β-Nb2C [P-31m] by r2SCAN meta-GGA → density ρ 7.80 g/cm³, decomposition energy (negative if stable) 21 meV atom⁻¹, atomization energy per atom 7.40 eV/atom, DOS at the Fermi level 0.37 per eV per atom [observed: Nb2C (hexagonal, P63/mmc): cohesive energy = 8.1 eV per atom (atomization energy from thermochemical data at 298 K); Nb2C (phase not stated): density = 7.85 g/cm³ (X-ray)]
VMn2C [Pnma] by r2SCAN meta-GGA → density ρ 7.10 g/cm³, decomposition energy (negative if stable) 200 meV atom⁻¹, atomization energy per atom 4.81 eV/atom, DOS at the Fermi level 0.45 per eV per atom
Al2TeS5 [P1] by r²SCAN+rVV10 → density ρ 2.97 g/cm³, decomposition energy (negative if stable) 123 meV atom⁻¹, atomization energy per atom 3.84 eV/atom
Ba2SrFeN3 [P61] by r2SCAN meta-GGA → density ρ 5.08 g/cm³, decomposition energy (negative if stable) 13 meV atom⁻¹, atomization energy per atom 4.31 eV/atom
RhC2O5 [Pbam] by r²SCAN+rVV10 → density ρ 3.58 g/cm³, decomposition energy (negative if stable) 140 meV atom⁻¹, atomization energy per atom 5.53 eV/atom
Re2BeSi3 [Amm2] by r2SCAN meta-GGA → density ρ 10.50 g/cm³, atomization energy per atom 5.92 eV/atom, DOS at the Fermi level 0.018 per eV per atom
NiAuSn2Bi4 [C2/m] by r²SCAN+rVV10 → density ρ 10.07 g/cm³, decomposition energy (negative if stable) 40 meV atom⁻¹, atomization energy per atom 3.30 eV/atom, DOS at the Fermi level 0.35 per eV per atom
Li2(B2H7)(BH4) [Cmmm] by r2SCAN meta-GGA → density ρ 0.64 g/cm³, atomization energy per atom 3.24 eV/atom
Mo3Mn2C [P4132] by r2SCAN meta-GGA → density ρ 8.50 g/cm³, decomposition energy (negative if stable) 40 meV atom⁻¹, atomization energy per atom 5.19 eV/atom, DOS at the Fermi level 0.61 per eV per atom
Co2FeSi [Fm-3m] by r2SCAN meta-GGA → density ρ 7.63 g/cm³, decomposition energy (negative if stable) -54 meV atom⁻¹, atomization energy per atom 5.11 eV/atom, DOS at the Fermi level 0.17 per eV per atom
Mn3Fe9O16 [P21/m] by r²SCAN+U → density ρ 4.98 g/cm³, decomposition energy (negative if stable) 2 meV atom⁻¹
Bi2S3 [R-3m] by r²SCAN+rVV10 → density ρ 6.52 g/cm³, atomization energy per atom 3.29 eV/atom [observed: Bi2S3 (Pnma): density = 6.82 g/cm³, cohesive energy = 1393.7 kJ/mol (298 K, standard enthalpy of atomisation)]
Zn3GaN3 [P2/m] by r2SCAN meta-GGA → density ρ 6.29 g/cm³, decomposition energy (negative if stable) 39 meV atom⁻¹, atomization energy per atom 3.26 eV/atom
NiPd8Be7 [Pm-3m] by r2SCAN meta-GGA → density ρ 8.89 g/cm³, atomization energy per atom 4.49 eV/atom, DOS at the Fermi level 0.313 per eV per atom
SrAg5Bi3 [Pnma] by r2SCAN meta-GGA → density ρ 9.22 g/cm³, decomposition energy (negative if stable) 106 meV atom⁻¹, atomization energy per atom 2.69 eV/atom, DOS at the Fermi level 0.33 per eV per atom
Ru34SiO2 [P-3m1] by r2SCAN meta-GGA → density ρ 11.66 g/cm³, atomization energy per atom 6.22 eV/atom, DOS at the Fermi level 0.758 per eV per atom
DyTiGe3 [P63/mmc] by r2SCAN meta-GGA → density ρ 7.42 g/cm³, decomposition energy (negative if stable) 37 meV atom⁻¹, DOS at the Fermi level 0.24 per eV per atom
Ti3NbP5 [P21/m] by r²SCAN+rVV10 → density ρ 4.59 g/cm³, decomposition energy (negative if stable) 56 meV atom⁻¹, atomization energy per atom 5.46 eV/atom, DOS at the Fermi level 0.53 per eV per atom
Rb2HgP [R-3m] by r²SCAN+rVV10 → density ρ 4.52 g/cm³, decomposition energy (negative if stable) 45 meV atom⁻¹, atomization energy per atom 1.87 eV/atom, DOS at the Fermi level 0.09 per eV per atom
GaTiO3 [Pbca] by r²SCAN+U → density ρ 4.60 g/cm³, decomposition energy (negative if stable) 22 meV atom⁻¹
Pd2C [Pnnm] by r2SCAN meta-GGA → density ρ 9.92 g/cm³, decomposition energy (negative if stable) 432 meV atom⁻¹, atomization energy per atom 4.84 eV/atom, DOS at the Fermi level 0.18 per eV per atom
Na4WSe4S [Pnma] by r²SCAN+rVV10 → density ρ 4.11 g/cm³, decomposition energy (negative if stable) 56 meV atom⁻¹, atomization energy per atom 3.63 eV/atom
PrPtSn [F-43m] by r2SCAN meta-GGA → density ρ 9.59 g/cm³, decomposition energy (negative if stable) 122 meV atom⁻¹, DOS at the Fermi level 1.62 per eV per atom
Mg3Mn2Ge2Te7 [P3m1] by r2SCAN meta-GGA → density ρ 4.61 g/cm³, decomposition energy (negative if stable) 53 meV atom⁻¹, atomization energy per atom 3.11 eV/atom